Computed values

* amorphous InGaZnO4 of low density (5.24 g/cm³), O atom (bonded to 2 In and 2 Ga; to 2 In and 1 Ga without the defect; 3.18 Å from the defect) at interstitial H (charge -1; as a hydroxyl; nearest metals Ga at 2.4 Å, Zn at 2.8 Å, In at 2.9 Å, Ga at 3.0 Å and Ga at 3.2 Å): HSE06 on r2SCAN geometries (remark: such values missed their lab check; a learned potential made the glass; it may ionize in a larger cell; metals trap two of the electrons, and in HSE06 such forms are almost never as stable as charge +1; includes a lasting rearrangement of the glass) electric quadrupole coupling constant C_Q of the O-17 nucleus 3.20 MHz
* non-crystalline In–Ga–Zn oxide with [In]:[Ga]:[Zn] = 2:1:2, O atom (neighbours Zn at 1.97 Å (which has 3 O), Zn at 2.00 Å (4 O), Zn at 2.00 Å (5 O), In at 2.29 Å (5 O); 2.99 Å from the defect) at an O vacancy holding one H (charge +1; as H on metal; the missing O was bonded to 1 In, 1 Ga and 1 Zn; nearest metals Ga at 1.8 Å, Zn at 1.9 Å, In at 2.2 Å, In at 3.5 Å and Ga at 3.5 Å): HSE06 on r2SCAN geometries (remark: such values missed their lab check; a learned potential made the glass) electric quadrupole coupling constant C_Q of the O-17 nucleus -3.53 MHz, quadrupole asymmetry parameter η 0.61
* amorphous In-Ga-Zn oxide (In:Ga:Zn = 1:1:2), O atom (bonded to 1 In, 1 Ga and 2 Zn at 1.89 to 2.16 Å), defect-free, quenched sample 5: LAK on r2SCAN geometries (remark: such values missed their lab check; a learned potential made the glass) electric quadrupole coupling constant C_Q of the O-17 nucleus -2.41 MHz
* non-crystalline In–Ga–Zn oxide with [In]:[Ga]:[Zn] = 4:2:3, O atom (bonded to 4 In at 2.10 to 2.32 Å), non-defective cell, melt-quench realization 1: HSE06 on r2SCAN geometries (remark: such values missed their lab check; a learned potential made the glass; the sign means little, as η is near 1) electric quadrupole coupling constant C_Q of the O-17 nucleus -2.03 MHz
* non-crystalline In–Ga–Zn oxide with [In]:[Ga]:[Zn] = 1:1:4, O atom (bonded to 1 In, 1 Ga and 2 Zn at 1.87 to 2.19 Å), non-defective cell, melt-quench realization 4: LAK on r2SCAN geometries (remark: such values missed their lab check; a learned potential made the glass) electric quadrupole coupling constant C_Q of the O-17 nucleus -1.75 MHz
* non-crystalline In–Ga–Zn oxide with [In]:[Ga]:[Zn] = 5:1:6, O atom (bonded to 2 In and 1 Zn; 3.11 Å from the defect) at an O vacancy holding one H (charge -1; as H on metal; the missing O was bonded to 1 In, 1 Ga and 2 Zn; nearest metals Zn at 2.0 Å, In at 2.1 Å, Zn at 2.3 Å, Ga at 2.4 Å and Zn at 2.9 Å): LAK on r2SCAN geometries (remark: such values missed their lab check; a learned potential made the glass; it may ionize in a larger cell; metals trap two of the electrons, and in HSE06 such forms are almost never as stable as charge +1) electric quadrupole coupling constant C_Q of the O-17 nucleus 3.82 MHz
* amorphous Ga-Zn oxide (Ga:Zn = 5:1), O atom (bonded to 3 Ga; 3.10 Å from the defect) at an O vacancy holding two H (charge 0; as two H on metals; the missing O was bonded to 3 Ga; nearest metals Ga at 1.6 Å, Ga at 2.0 Å, Ga at 2.1 Å, Ga at 3.5 Å and Ga at 3.5 Å): HSE06 on r2SCAN geometries (remark: such values missed their lab check; a learned potential made the glass) electric quadrupole coupling constant C_Q of the O-17 nucleus 4.34 MHz
* amorphous oxide of In and Zn in the atomic ratio 2:1, O atom (neighbours Zn at 1.98 Å (which has 3 O), Zn at 2.09 Å (5 O), In at 2.20 Å (6 O), In at 2.23 Å (5 O); 2.45 Å from the defect) at an O vacancy (charge 0; the missing O was bonded to 3 In and 1 Zn; nearest metals In at 1.7 Å, Zn at 1.8 Å, In at 2.2 Å, In at 3.0 Å and In at 3.3 Å): r²SCAN (remark: such values missed their lab check; a learned potential made the glass; it may ionize in a larger cell; the sign means little, as η is near 1) electric quadrupole coupling constant C_Q of the O-17 nucleus -3.39 MHz, quadrupole asymmetry parameter η 1